Simulation summary

According to DFT-PBEsol, Al3Ga5Sb2As6 [Amm2] has a highest zone-centre vibration of the computed cell of 361.7 cm⁻¹ and an energy of mixing from Ga5Al3Sb8 and Ga5Al3As8 in the Amm2 structure of 14.56 meV/atom.
At the DFT (LDA) level, MnVNb2 [Fm-3m] shows a lowest optical phonon at the zone centre (negative if imaginary) of 230.4 cm⁻¹.
At the DFT-PBEsol level, ZnAuZrMg [F-43m] shows a lowest optical phonon at the zone centre (negative if imaginary) of 102.8 cm⁻¹.
At the MACE-MPA-0 (machine-learned potential) level, AlAuO2 [Pna21] shows a bulk modulus of 103 GPa.
At the DFT (LDA) level, Pb3GeSn2 [P3m1] shows a density of states within about 0.2 eV of the Fermi level of 0.142 states/eV per atom, a shear modulus (Hill average) of 20.51 GPa, a Young's modulus (Hill average) of 52.76 GPa, an elastic constant C11 of 71.44 GPa, an elastic constant C12 of 27.43 GPa and an elastic constant C13 of 24.29 GPa.
According to DFT-r2SCAN, VMgAgSO3 [P1] has a shear modulus (Hill average) of 10.03 GPa, a Young's modulus (Hill average) of 27.74 GPa, a Poisson's ratio (Hill average) of 0.383, a longitudinal speed of sound in a polycrystal of 3.844 km/s and a transverse speed of sound in a polycrystal of 1.675 km/s.
According to PET-OMat-S (machine-learned potential), NiBa2SbO6 [Fm-3m] has a volume of 14.1 Å³/atom.
At the AM05 level, Cr7Ir [I4/mmm] (remark: doubtful) shows a density of states within about 0.2 eV of the Fermi level of 0.921 states/eV per atom, a spin polarisation near the Fermi level of 60.60 % and a largest spin moment on one atom of 1.673 μB.
According to DFT-PBEsol, MgTl2SiTe4 [I-42m] has a computed smallest direct gap of 0.416 eV.
At the vdW-DF-cx level, MgZn2F6 [P-31m] shows an elastic Debye temperature of 451.0 K.
At the PBEsol+U level, Cr2La2O3Te2 [I4/mmm] (remark: not the ground state) shows a density of states within about 0.2 eV of the Fermi level of 0.115 states/eV per atom, a spin polarisation near the Fermi level of 100 % and a largest spin moment on one atom of 3.786 μB.
At the PET-OMAD-S+D3(BJ) (machine-learned potential) level, Al2GaP3 [P3m1] (+3% uniaxial strain along [0001]) shows a mean lattice thermal conductivity at 300 K of 40.78 W/(m K), a lattice thermal conductivity across the c axis at 300 K of 46.10 W/(m K), a lattice thermal conductivity along the c axis at 300 K of 30.14 W/(m K) and a mean lattice thermal conductivity at 300 K with a single isotope of each element of 41.79 W/(m K).
At the DFT-HSE06 level, In2Sc4AsTe [Cmmm] shows a density of states within about 0.2 eV of the Fermi level of 0.556 states/eV per atom.
At the r2SCAN+SOC level, Zn2ZrCd [P4/mmm] shows an energy of formation of -0.16 eV/atom.
At the MS1 level, RuNaF6 [R-3] (+1% biaxial strain in the (0001) plane) shows a largest spin moment on one atom of 2.170 μB, an energy relative to the unstrained cell of -0.317 meV/atom and a mean in-plane stress, positive in tension of 0.078 GPa.
According to r2SCAN+D3(BJ), Ca2NaAsO [P4/mmm] has a volume of 19.1 Å³/atom.